First-principles data

Within HSE, an O vacancy holding one H in amorphous InGaZnO4 (mean over 5 sites with 2 Ga + 1 Zn around the site) (remark: a learned potential made the glass; not checked against measurements; in r2SCAN it would probably ionise first at some sites) is found to have a lowest elementary-step barrier for H leaving a metal to become a hydroxyl, charge +1 of 1.76 eV.